[DD-PBE0 on HSE06 geometries] alpha-aluminum oxide, complex formed by Cl replacing O and Y replacing Al, charge 0, spin 1/2, about C1 symmetry, nucleus: Y with 8 O at 2.09 to 3.07 Å and 1 Cl at 2.44 Å, part of the defect and with the most spin (remark: hardly checked against measurements for such a metal; this charge is never the stable one; the orbital term is left out, and may be large; the isotropic part lacks core polarization): isotropic HFCC of ⁸⁹Y = 10.8 MHz, A_dip(⁸⁹Y) (A∥ = A_iso + 2A_dip) = 5.82 MHz
[r2SCAN on HSE06 geometries] cubic Y2O3 (space group Ia-3), Ca on Y's site next to F on O's site, charge -1, spin 1/2, on the Y site with 6 O at a mean 2.28 Å, about C1 symmetry, nucleus: Y with 6 O at 2.24 to 2.38 Å, 3.82 Å from the atom with the most spin (remark: hardly checked against measurements for such a metal; the orbital term is left out, and may be large; the isotropic part lacks core polarization): isotropic HFCC of ⁸⁹Y = -21.4 MHz, A_dip(⁸⁹Y) (A∥ = A_iso + 2A_dip) = -2.93 MHz